First-principles data

| compound | symmetry | case | method | volume [Å³ per atom] |
|---|---|---|---|---|
| FeCoNi$_2$ | No. 25 | uniaxial strain ∥ [001]: +0.5% | optB86b-vdW | 10.8 |
| Li2TaNbS6 | Pmc21 | - | GGA-PBE | 21.0 |